According to r2SCAN+rVV10, initially clean AlN(10$\bar{1}$0) after adsorption of 2.2 Cl atoms per nm² (0.93 nm² slab cell) has a highest occupied level of the slab's upper half (relative to vacuum) of -6.95 eV and a lowest unoccupied level of the slab's upper half (relative to vacuum) of -5.75 eV.
At the r2SCAN+rVV10 level, the β-Si$_3$N$_4$ (10$\bar{1}$0) facet taken from the bare state to a loading of 6.8 adsorbed HBr per nm² (1.32 nm² slab cell) (remark: a rebuilt layer, which a real surface needn't reach) shows a highest occupied level of the slab's upper half (relative to vacuum) of -6.31 eV and a lowest unoccupied level of the slab's upper half (relative to vacuum) of -2.27 eV.
According to r2SCAN+rVV10, SrO-terminated tetragonal SrTiO$_3$ (001), originally clean, after adsorbing 5.0 HF per square nanometre (1.21 nm² slab cell) (remark: a rebuilt layer, which a real surface needn't reach) has a highest occupied level of the slab's upper half (relative to vacuum) of -6.46 eV and a lowest unoccupied level of the slab's upper half (relative to vacuum) of -3.98 eV.
According to HSE06//r2SCAN+rVV10, initially unpassivated, dimerized germanium (100) in the buckled p(2×2) structure, after adsorbing 12.5 iodine atoms per nm² (1.28 nm² slab cell) (remark: a lower structure may exist; a rebuilt layer, which a real surface needn't reach; r2SCAN+rVV10 missed its lab check on level shifts) has a highest occupied level of the slab's upper half (relative to vacuum) of -6.01 eV and a lowest unoccupied level of the slab's upper half (relative to vacuum) of -5.10 eV.